Relaxed structures from a DFT study of Co at the coincidence interface of Ir(111) with TiN(001)

They can include metastable forms and reference structures, such as a clean host or a free molecule. Learned potentials proposed many of the starting structures, and made any amorphous part.

A periodic cell (CoIr95N44Ti44, net moment 2.2 μB), relaxed in r2SCAN with the first 38 atoms held:
184
Lattice="-2.7187 9.4178 0 -10.8748 0 0 0.2571 1.3973 22.3014" pbc="T T T"
N -5.937 3.401 18.472
N -7.629 5.966 18.516
N -6.96 10.257 18.512
N -11.836 6.86 18.606
N -2.69 9.404 18.612
N -8.371 1.734 18.723
N -9.361 8.602 18.7
Ti -6.284 1.342 18.767
Ti -10.405 1.964 18.813
N -1.811 2.458 18.809
Ti -3.92 2.897 18.772
Ti -7.946 3.894 18.773
N -10.057 4.355 18.791
Ti -1.383 4.905 18.84
N -3.48 5.051 18.765
Ti -5.589 5.459 18.767
Ti -9.641 6.406 18.839
Ti -3.129 7.415 18.84
N -5.197 7.61 18.753
Ti -7.311 8.134 18.844
Ti -11.398 8.884 18.81
Ti -4.929 9.83 18.854
Ir -3.888 4.589 20.838
Ir -7.953 2.192 20.867
Ir -2.466 2.212 20.887
Ir -9.377 4.56 20.905
Ir -5.247 6.966 20.889
Ir -9.305 9.245 20.907
Ir -5.199 2.216 21.119
Ir -6.604 4.586 21.119
Ir -7.972 6.931 21.127
Ir -6.56 9.273 21.144
Ir -10.712 6.916 21.18
Ir -2.5 6.92 21.243
Ir -12.048 9.262 21.243
Ir -3.856 9.263 21.194
Ir -10.679 2.202 21.27
Ir -1.155 4.558 21.277
Ir -8.268 2.353 0.95
Ir -9.619 9.414 0.937
Ir -5.509 2.383 0.982
Ir -2.813 2.361 1.046
Ir -9.622 4.712 1.047
Ir -6.865 4.723 1.001
Ir -4.178 4.731 1.01
Ir -8.251 7.072 1.014
Ir -5.516 7.101 1.049
Ir -6.87 9.465 1.006
Ir -10.94 2.374 1.127
Ir -1.43 4.71 1.143
Ir -10.955 7.093 1.091
Ir -2.787 7.062 1.135
Ir -12.308 9.449 1.11
Ir -4.16 9.43 1.093
Ir -6.883 1.584 3.209
Ir -4.184 1.584 3.24
Ir -8.23 3.935 3.221
Ir -5.535 3.934 3.217
Ir -6.891 6.293 3.217
Ir -8.248 8.654 3.207
Ir -9.574 1.595 3.3
Ir -1.448 1.581 3.27
Ir -10.928 3.944 3.314
Ir -2.822 3.926 3.267
Ir -12.295 6.291 3.301
Ir -9.587 6.302 3.267
Ir -4.184 6.28 3.262
Ir -5.543 8.647 3.253
Ir -2.789 8.648 3.285
Ir -10.941 8.658 3.279
Ir -2.797 5.494 5.449
Ir -4.163 7.858 5.436
Ir -8.228 0.804 5.529
Ir -5.545 0.811 5.474
Ir -2.81 0.809 5.453
Ir -0.076 0.814 5.482
Ir -4.175 3.144 5.464
Ir -9.583 3.163 5.528
Ir -6.896 3.151 5.483
Ir -1.45 3.152 5.48
Ir -10.939 5.517 5.531
Ir -8.249 5.502 5.496
Ir -5.549 5.504 5.454
Ir -12.3 7.874 5.505
Ir -9.598 7.867 5.51
Ir -6.911 7.872 5.456
Co -2.797 2.365 7.606
Ir -4.161 4.716 7.613
Ir -1.454 4.721 7.65
Ir -5.537 7.097 7.607
Ir -2.808 7.065 7.634
Ir -4.168 9.43 7.619
Ir -6.885 9.473 7.623
Ir -10.968 2.378 7.664
Ir -5.531 2.379 7.681
Ir -6.887 4.714 7.69
Ir -8.248 7.07 7.71
Ir -12.318 9.438 7.714
Ir -8.216 2.373 7.815
Ir -9.572 4.744 7.817
Ir -10.948 7.093 7.798
Ir -9.598 9.423 7.784
Ir -4.112 1.579 9.804
Ir -1.452 1.586 9.819
Ir -5.477 3.938 9.845
Ir -2.797 3.899 9.807
Ir -4.187 6.293 9.816
Ir -5.561 8.637 9.808
Ir -9.654 1.547 9.908
Ir -11.033 3.896 9.868
Ir -6.854 6.291 9.858
Ir -1.536 6.261 9.867
Ir -8.222 8.631 9.911
Ir -2.875 8.633 9.852
Ir -6.82 1.539 10.177
Ir -8.251 3.896 10.231
Ir -9.649 6.272 10.242
Ir -11.049 8.642 10.181
Ti -3.432 5.121 12.068
Ti -5.125 7.567 12.118
Ti -1.735 2.671 12.156
Ti -6.808 10.097 12.224
N -6.323 1.289 12.312
Ti -8.461 1.728 12.276
Ti -5.85 3.34 12.28
Ti -10.189 4.254 12.278
Ti -7.62 5.982 12.277
Ti -11.923 6.867 12.297
Ti -9.367 8.548 12.271
N -11.468 8.95 12.329
Ti -2.791 9.551 12.254
N -8.047 3.848 12.362
N -9.742 6.401 12.37
N -3.81 3.002 12.542
N -7.228 8.051 12.511
N -4.8 9.821 12.533
N -10.554 2.193 12.553
N -1.381 4.708 12.589
N -5.507 5.533 12.552
N -3.081 7.219 12.568
Ti -6.303 1.262 14.434
N -8.406 1.703 14.444
N -5.921 3.401 14.426
N -7.647 5.962 14.443
N -9.382 8.549 14.43
N -6.904 10.246 14.425
Ti -10.526 2.121 14.535
Ti -3.765 2.944 14.465
Ti -8.059 3.853 14.455
N -10.133 4.286 14.518
Ti -1.359 4.737 14.535
Ti -5.513 5.506 14.47
Ti -9.758 6.41 14.464
N -11.858 6.841 14.47
Ti -3.091 7.307 14.492
N -5.166 7.679 14.543
Ti -7.261 8.11 14.46
Ti -11.491 8.969 14.471
N -2.71 9.411 14.463
Ti -4.807 9.833 14.488
N -1.732 2.55 14.574
N -3.446 5.11 14.593
Ti -5.924 3.375 16.535
N -6.306 1.271 16.568
Ti -8.39 1.693 16.573
N -3.818 2.974 16.631
N -8.035 3.835 16.576
N -5.537 5.55 16.63
Ti -7.66 6.027 16.574
N -9.742 6.424 16.604
Ti -11.826 6.877 16.609
N -7.278 8.111 16.628
Ti -9.37 8.586 16.561
N -11.467 8.987 16.608
Ti -2.727 9.408 16.62
Ti -6.913 10.203 16.576
N -10.506 2.145 16.696
Ti -1.723 2.558 16.739
Ti -10.133 4.254 16.679
N -1.346 4.682 16.718
Ti -3.445 5.131 16.687
N -3.091 7.256 16.678
Ti -5.183 7.667 16.657
N -4.819 9.81 16.667

A periodic cell (CoIr95N44Ti44, net moment 2.3 μB), relaxed in r2SCAN with the first 38 atoms held:
184
Lattice="-2.7187 9.4178 0 -10.8748 0 0 0.2571 1.3973 22.3014" pbc="T T T"
N -5.937 3.401 18.472
N -7.629 5.966 18.516
N -6.96 10.257 18.512
N -11.836 6.86 18.606
N -2.69 9.404 18.612
N -8.371 1.734 18.723
N -9.361 8.602 18.7
Ti -6.284 1.342 18.767
Ti -10.405 1.964 18.813
N -1.811 2.458 18.809
Ti -3.92 2.897 18.772
Ti -7.946 3.894 18.773
N -10.057 4.355 18.791
Ti -1.383 4.905 18.84
N -3.48 5.051 18.765
Ti -5.589 5.459 18.767
Ti -9.641 6.406 18.839
Ti -3.129 7.415 18.84
N -5.197 7.61 18.753
Ti -7.311 8.134 18.844
Ti -11.398 8.884 18.81
Ti -4.929 9.83 18.854
Ir -3.888 4.589 20.838
Ir -7.953 2.192 20.867
Ir -2.466 2.212 20.887
Ir -9.377 4.56 20.905
Ir -5.247 6.966 20.889
Ir -9.305 9.245 20.907
Ir -5.199 2.216 21.119
Ir -6.604 4.586 21.119
Ir -7.972 6.931 21.127
Ir -6.56 9.273 21.144
Ir -10.712 6.916 21.18
Ir -2.5 6.92 21.243
Ir -12.048 9.262 21.243
Ir -3.856 9.263 21.194
Ir -10.679 2.202 21.27
Ir -1.155 4.558 21.277
Ir -9.618 9.415 0.937
Ir -8.267 2.354 0.952
Ir -5.51 2.383 0.983
Ir -2.813 2.361 1.041
Ir -9.617 4.711 1.038
Ir -6.867 4.725 0.995
Ir -4.177 4.729 1.011
Ir -8.252 7.068 1.02
Ir -5.513 7.095 1.048
Ir -6.871 9.464 1.008
Ir -10.939 2.376 1.128
Ir -1.427 4.71 1.145
Ir -10.955 7.092 1.09
Ir -2.786 7.061 1.134
Ir -12.306 9.448 1.109
Ir -4.159 9.433 1.098
Ir -6.884 1.583 3.209
Ir -4.184 1.585 3.237
Ir -8.232 3.937 3.224
Ir -5.534 3.935 3.217
Ir -6.889 6.293 3.216
Ir -8.247 8.653 3.207
Ir -9.573 1.595 3.299
Ir -1.444 1.579 3.268
Ir -10.93 3.946 3.318
Ir -2.819 3.93 3.264
Ir -12.293 6.289 3.304
Ir -9.584 6.3 3.268
Ir -4.184 6.284 3.258
Ir -5.542 8.646 3.254
Ir -2.786 8.644 3.283
Ir -10.94 8.656 3.281
Ir -2.807 0.799 5.436
Ir -4.157 7.855 5.438
Ir -10.943 0.81 5.477
Ir -8.228 0.803 5.529
Ir -5.548 0.81 5.466
Ir -9.584 3.167 5.531
Ir -6.898 3.151 5.484
Ir -4.173 3.156 5.455
Ir -1.436 3.17 5.476
Ir -8.25 5.505 5.501
Ir -5.544 5.506 5.451
Ir -2.788 5.499 5.459
Ir -12.298 7.865 5.51
Ir -9.6 7.864 5.512
Ir -6.91 7.864 5.459
Ir -10.947 5.514 5.552
Ir -2.796 2.369 7.619
Ir -4.155 4.726 7.614
Co -1.444 4.727 7.625
Ir -5.529 7.091 7.611
Ir -2.794 7.059 7.636
Ir -4.164 9.426 7.616
Ir -6.895 9.457 7.623
Ir -10.962 2.397 7.66
Ir -5.531 2.378 7.683
Ir -6.889 4.716 7.694
Ir -8.249 7.075 7.712
Ir -12.314 9.433 7.716
Ir -8.214 2.374 7.824
Ir -9.576 4.739 7.812
Ir -10.955 7.09 7.795
Ir -9.597 9.429 7.777
Ir -4.139 1.563 9.835
Ir -1.437 1.589 9.828
Ir -11.042 3.928 9.848
Ir -2.768 3.948 9.793
Ir -1.518 6.231 9.845
Ir -4.174 6.281 9.815
Ir -5.556 8.631 9.811
Ir -9.653 1.55 9.908
Ir -5.478 3.941 9.851
Ir -6.85 6.291 9.863
Ir -8.225 8.636 9.91
Ir -2.874 8.641 9.852
Ir -6.824 1.548 10.183
Ir -8.242 3.897 10.238
Ir -9.653 6.274 10.223
Ir -11.047 8.648 10.185
Ti -1.747 2.663 12.145
Ti -3.444 5.115 12.1
Ti -5.13 7.566 12.118
Ti -6.808 10.093 12.248
N -6.331 1.285 12.317
Ti -8.466 1.725 12.279
Ti -5.852 3.337 12.279
Ti -10.193 4.247 12.267
Ti -7.622 5.98 12.278
Ti -11.929 6.871 12.275
Ti -9.366 8.543 12.267
N -11.472 8.951 12.327
Ti -2.792 9.548 12.264
N -8.049 3.847 12.366
N -9.743 6.398 12.363
N -10.561 2.2 12.55
N -3.81 3.004 12.546
N -7.229 8.053 12.515
N -4.803 9.819 12.536
N -1.379 4.702 12.586
N -5.515 5.532 12.555
N -3.078 7.216 12.561
Ti -6.309 1.262 14.435
N -8.409 1.702 14.445
N -5.923 3.399 14.428
N -7.651 5.962 14.443
N -9.384 8.546 14.43
N -6.907 10.245 14.43
Ti -10.527 2.121 14.534
Ti -3.767 2.942 14.468
Ti -8.064 3.856 14.452
N -10.134 4.286 14.516
Ti -1.358 4.737 14.53
Ti -5.515 5.506 14.472
Ti -9.762 6.41 14.461
N -11.858 6.84 14.465
Ti -3.093 7.302 14.491
N -5.167 7.676 14.543
Ti -7.264 8.102 14.465
Ti -11.493 8.961 14.47
N -2.711 9.41 14.462
Ti -4.804 9.83 14.494
N -1.734 2.548 14.579
N -3.448 5.109 14.587
Ti -5.927 3.376 16.537
N -6.308 1.271 16.568
Ti -8.393 1.693 16.573
N -3.819 2.975 16.632
N -8.036 3.834 16.576
N -5.538 5.549 16.63
Ti -7.662 6.026 16.575
N -9.744 6.423 16.604
Ti -11.828 6.875 16.609
N -7.279 8.11 16.629
Ti -9.373 8.585 16.562
N -11.469 8.987 16.607
Ti -2.725 9.406 16.618
Ti -6.914 10.2 16.576
N -10.507 2.145 16.696
Ti -1.723 2.559 16.74
Ti -10.135 4.255 16.679
N -1.346 4.681 16.718
Ti -3.444 5.129 16.686
N -3.091 7.255 16.677
Ti -5.184 7.665 16.657
N -4.82 9.809 16.668

A periodic cell (CoIr95N44Ti44, net moment 2.3 μB), relaxed in r2SCAN with the first 38 atoms held:
184
Lattice="-2.7187 9.4178 0 -10.8748 0 0 0.2571 1.3973 22.3014" pbc="T T T"
N -5.937 3.401 18.472
N -7.629 5.966 18.516
N -6.96 10.257 18.512
N -11.836 6.86 18.606
N -2.69 9.404 18.612
N -8.371 1.734 18.723
N -9.361 8.602 18.7
Ti -6.284 1.342 18.767
Ti -10.405 1.964 18.813
N -1.811 2.458 18.809
Ti -3.92 2.897 18.772
Ti -7.946 3.894 18.773
N -10.057 4.355 18.791
Ti -1.383 4.905 18.84
N -3.48 5.051 18.765
Ti -5.589 5.459 18.767
Ti -9.641 6.406 18.839
Ti -3.129 7.415 18.84
N -5.197 7.61 18.753
Ti -7.311 8.134 18.844
Ti -11.398 8.884 18.81
Ti -4.929 9.83 18.854
Ir -3.888 4.589 20.838
Ir -7.953 2.192 20.867
Ir -2.466 2.212 20.887
Ir -9.377 4.56 20.905
Ir -5.247 6.966 20.889
Ir -9.305 9.245 20.907
Ir -5.199 2.216 21.119
Ir -6.604 4.586 21.119
Ir -7.972 6.931 21.127
Ir -6.56 9.273 21.144
Ir -10.712 6.916 21.18
Ir -2.5 6.92 21.243
Ir -12.048 9.262 21.243
Ir -3.856 9.263 21.194
Ir -10.679 2.202 21.27
Ir -1.155 4.558 21.277
Ir -8.266 2.355 0.949
Ir -9.618 9.416 0.938
Ir -5.508 2.384 0.982
Ir -2.812 2.361 1.042
Ir -9.617 4.713 1.038
Ir -6.871 4.724 1.002
Ir -4.174 4.731 1.019
Ir -8.25 7.073 1.015
Ir -5.516 7.096 1.042
Ir -6.869 9.465 1.007
Ir -10.938 2.376 1.13
Ir -1.425 4.712 1.142
Ir -10.953 7.094 1.09
Ir -2.787 7.068 1.138
Ir -4.159 9.431 1.093
Ir -12.305 9.451 1.109
Ir -6.884 1.586 3.211
Ir -4.182 1.587 3.238
Ir -8.228 3.937 3.222
Ir -5.536 3.935 3.216
Ir -6.887 6.296 3.217
Ir -8.248 8.654 3.207
Ir -9.574 1.597 3.303
Ir -1.44 1.583 3.27
Ir -10.926 3.942 3.317
Ir -2.822 3.932 3.258
Ir -12.291 6.291 3.3
Ir -9.585 6.301 3.268
Ir -4.183 6.285 3.26
Ir -5.541 8.65 3.254
Ir -2.787 8.647 3.282
Ir -10.94 8.661 3.281
Ir -2.8 0.804 5.44
Ir -4.175 3.156 5.449
Ir -2.79 5.507 5.447
Ir -4.157 7.86 5.434
Ir -10.939 0.822 5.491
Ir -8.233 0.811 5.534
Ir -5.551 0.812 5.47
Ir -9.585 3.161 5.544
Ir -6.899 3.155 5.486
Ir -1.429 3.156 5.474
Ir -10.935 5.514 5.534
Ir -8.248 5.506 5.497
Ir -5.546 5.504 5.452
Ir -12.298 7.879 5.505
Ir -9.599 7.869 5.514
Ir -6.908 7.873 5.456
Co -10.955 2.385 7.634
Ir -2.79 2.365 7.62
Ir -4.157 4.734 7.613
Ir -5.534 7.093 7.612
Ir -2.804 7.082 7.635
Ir -4.159 9.425 7.613
Ir -6.892 9.457 7.626
Ir -5.529 2.386 7.682
Ir -6.888 4.724 7.691
Ir -1.431 4.718 7.651
Ir -8.246 7.071 7.716
Ir -12.321 9.457 7.712
Ir -8.214 2.379 7.819
Ir -9.575 4.734 7.805
Ir -10.945 7.093 7.803
Ir -9.601 9.433 7.783
Ir -4.132 1.565 9.835
Ir -1.41 1.599 9.786
Ir -11.006 3.877 9.842
Ir -5.474 3.946 9.849
Ir -2.776 3.928 9.826
Ir -4.18 6.294 9.82
Ir -5.554 8.631 9.815
Ir -2.868 8.654 9.849
Ir -9.67 1.578 9.883
Ir -6.853 6.295 9.865
Ir -1.527 6.272 9.867
Ir -8.217 8.642 9.911
Ir -6.812 1.549 10.187
Ir -8.257 3.899 10.225
Ir -9.64 6.291 10.244
Ir -11.041 8.65 10.17
Ti -1.749 2.657 12.119
Ti -3.436 5.122 12.1
Ti -5.133 7.562 12.122
N -6.332 1.284 12.316
Ti -8.466 1.71 12.263
Ti -5.848 3.338 12.273
Ti -10.201 4.251 12.271
Ti -7.624 5.978 12.282
Ti -11.919 6.872 12.294
Ti -9.367 8.546 12.268
N -11.473 8.956 12.326
Ti -2.8 9.532 12.298
Ti -6.808 10.092 12.253
N -8.052 3.848 12.36
N -9.749 6.397 12.37
N -10.556 2.181 12.541
N -7.231 8.049 12.516
N -4.804 9.825 12.53
N -3.815 3.001 12.55
N -1.373 4.696 12.586
N -5.514 5.53 12.555
N -3.085 7.221 12.569
Ti -6.31 1.266 14.434
N -8.408 1.701 14.441
N -5.925 3.398 14.428
Ti -8.063 3.846 14.449
N -7.651 5.958 14.443
N -9.385 8.547 14.431
N -6.908 10.244 14.43
Ti -10.53 2.123 14.531
Ti -3.761 2.94 14.467
N -10.135 4.281 14.515
Ti -1.36 4.731 14.533
Ti -5.519 5.503 14.473
Ti -9.76 6.404 14.463
N -11.86 6.838 14.471
Ti -3.093 7.3 14.496
N -5.168 7.676 14.545
Ti -7.265 8.104 14.465
Ti -11.49 8.967 14.474
N -2.713 9.407 14.466
Ti -4.807 9.828 14.498
N -1.733 2.546 14.582
N -3.446 5.108 14.587
Ti -5.927 3.375 16.537
N -6.308 1.271 16.567
Ti -8.393 1.692 16.573
N -3.819 2.974 16.633
N -8.037 3.833 16.575
N -5.538 5.548 16.63
Ti -7.663 6.025 16.574
N -9.744 6.423 16.604
Ti -11.825 6.876 16.609
N -7.279 8.109 16.63
Ti -9.373 8.584 16.562
N -11.467 8.986 16.61
Ti -2.725 9.409 16.614
Ti -6.913 10.201 16.575
N -10.507 2.144 16.696
Ti -1.722 2.558 16.741
Ti -10.134 4.251 16.678
N -1.346 4.68 16.718
Ti -3.445 5.127 16.687
N -3.092 7.253 16.679
Ti -5.185 7.662 16.658
N -4.821 9.809 16.669

A periodic cell (CoIr95N44Ti44, net moment 2.6 μB), relaxed in r2SCAN with the first 38 atoms held:
184
Lattice="-2.7187 9.4178 0 -10.8748 0 0 0.2571 1.3973 22.3014" pbc="T T T"
N -5.937 3.401 18.472
N -7.629 5.966 18.516
N -6.96 10.257 18.512
N -11.836 6.86 18.606
N -2.69 9.404 18.612
N -8.371 1.734 18.723
N -9.361 8.602 18.7
Ti -6.284 1.342 18.767
Ti -10.405 1.964 18.813
N -1.811 2.458 18.809
Ti -3.92 2.897 18.772
Ti -7.946 3.894 18.773
N -10.057 4.355 18.791
Ti -1.383 4.905 18.84
N -3.48 5.051 18.765
Ti -5.589 5.459 18.767
Ti -9.641 6.406 18.839
Ti -3.129 7.415 18.84
N -5.197 7.61 18.753
Ti -7.311 8.134 18.844
Ti -11.398 8.884 18.81
Ti -4.929 9.83 18.854
Ir -3.888 4.589 20.838
Ir -7.953 2.192 20.867
Ir -2.466 2.212 20.887
Ir -9.377 4.56 20.905
Ir -5.247 6.966 20.889
Ir -9.305 9.245 20.907
Ir -5.199 2.216 21.119
Ir -6.604 4.586 21.119
Ir -7.972 6.931 21.127
Ir -6.56 9.273 21.144
Ir -10.712 6.916 21.18
Ir -2.5 6.92 21.243
Ir -12.048 9.262 21.243
Ir -3.856 9.263 21.194
Ir -10.679 2.202 21.27
Ir -1.155 4.558 21.277
Ir -8.266 2.353 0.949
Ir -9.617 9.413 0.936
Ir -5.511 2.383 0.983
Ir -2.813 2.36 1.04
Ir -9.616 4.711 1.041
Ir -6.867 4.724 0.994
Ir -4.178 4.729 1.01
Ir -8.25 7.07 1.013
Ir -5.519 7.095 1.047
Ir -6.871 9.464 1.007
Ir -10.938 2.375 1.124
Ir -1.427 4.708 1.14
Ir -10.952 7.091 1.089
Ir -2.784 7.058 1.137
Ir -4.161 9.427 1.093
Ir -12.306 9.45 1.111
Ir -6.883 1.581 3.21
Ir -4.186 1.584 3.236
Ir -8.231 3.934 3.223
Ir -5.536 3.934 3.218
Ir -6.89 6.292 3.217
Ir -8.248 8.65 3.208
Ir -9.57 1.588 3.291
Ir -1.443 1.58 3.266
Ir -10.924 3.943 3.313
Ir -2.819 3.928 3.262
Ir -12.296 6.293 3.294
Ir -9.586 6.297 3.268
Ir -4.185 6.282 3.259
Ir -5.542 8.647 3.253
Ir -2.789 8.645 3.279
Ir -10.938 8.652 3.279
Ir -2.808 0.797 5.433
Ir -2.793 5.504 5.441
Ir -4.161 7.849 5.434
Ir -10.939 0.806 5.47
Ir -8.226 0.801 5.524
Ir -5.553 0.805 5.471
Ir -9.578 3.164 5.525
Ir -6.907 3.155 5.493
Ir -4.185 3.153 5.45
Ir -1.43 3.16 5.463
Ir -10.935 5.513 5.53
Ir -8.259 5.496 5.504
Ir -5.555 5.506 5.454
Ir -12.296 7.872 5.502
Ir -9.599 7.851 5.522
Ir -6.914 7.865 5.459
Ir -2.799 2.357 7.621
Ir -4.163 4.729 7.615
Ir -1.438 4.724 7.647
Ir -5.541 7.094 7.613
Ir -2.8 7.07 7.632
Ir -4.163 9.417 7.611
Ir -6.893 9.459 7.623
Ir -10.944 2.386 7.655
Ir -5.536 2.382 7.688
Ir -6.907 4.711 7.705
Ir -8.271 7.049 7.735
Ir -12.312 9.442 7.706
Ir -8.221 2.388 7.815
Co -9.569 4.732 7.822
Ir -10.942 7.074 7.794
Ir -9.599 9.423 7.779
Ir -4.13 1.569 9.834
Ir -1.423 1.577 9.829
Ir -2.778 3.932 9.831
Ir -4.174 6.289 9.819
Ir -5.551 8.633 9.812
Ir -2.865 8.643 9.847
Ir -9.641 1.569 9.898
Ir -11.001 3.912 9.867
Ir -5.469 3.947 9.851
Ir -12.383 6.259 9.861
Ir -6.853 6.29 9.855
Ir -8.211 8.643 9.909
Ir -6.812 1.549 10.183
Ir -8.212 3.894 10.226
Ir -9.623 6.313 10.219
Ir -11.039 8.651 10.177
Ti -1.734 2.682 12.113
Ti -3.436 5.128 12.103
Ti -5.129 7.567 12.121
N -6.331 1.288 12.318
Ti -8.467 1.726 12.277
Ti -5.847 3.341 12.277
Ti -10.179 4.268 12.264
Ti -7.625 5.977 12.294
Ti -11.916 6.872 12.296
Ti -9.365 8.55 12.264
N -11.469 8.955 12.329
Ti -2.794 9.548 12.263
Ti -6.802 10.096 12.252
N -8.056 3.856 12.367
N -9.744 6.39 12.367
N -7.231 8.057 12.512
N -4.8 9.823 12.535
N -10.559 2.198 12.561
N -3.809 3.007 12.552
N -1.375 4.708 12.593
N -5.511 5.532 12.554
N -3.082 7.224 12.568
Ti -6.306 1.265 14.435
N -8.408 1.705 14.447
N -5.922 3.402 14.429
N -7.648 5.963 14.444
N -9.383 8.549 14.431
N -6.904 10.247 14.43
Ti -10.528 2.126 14.534
Ti -3.758 2.944 14.467
Ti -8.062 3.852 14.458
N -10.134 4.287 14.525
Ti -1.354 4.737 14.534
Ti -5.518 5.507 14.474
Ti -9.759 6.413 14.47
N -11.857 6.841 14.471
Ti -3.09 7.304 14.493
N -5.167 7.679 14.544
Ti -7.261 8.105 14.465
Ti -11.492 8.971 14.474
N -2.71 9.412 14.465
Ti -4.801 9.833 14.495
N -1.732 2.551 14.586
N -3.445 5.111 14.59
Ti -5.923 3.376 16.538
N -6.306 1.272 16.568
Ti -8.391 1.695 16.575
N -3.818 2.976 16.633
N -8.036 3.835 16.579
N -5.537 5.549 16.631
Ti -7.662 6.026 16.574
N -9.743 6.424 16.608
Ti -11.826 6.878 16.609
N -7.278 8.111 16.629
Ti -9.371 8.587 16.563
N -11.467 8.988 16.61
Ti -2.726 9.406 16.62
Ti -6.912 10.201 16.576
N -10.507 2.147 16.698
Ti -1.722 2.56 16.744
Ti -10.134 4.255 16.684
N -1.345 4.682 16.72
Ti -3.445 5.132 16.688
N -3.091 7.256 16.679
Ti -5.183 7.666 16.657
N -4.819 9.81 16.669
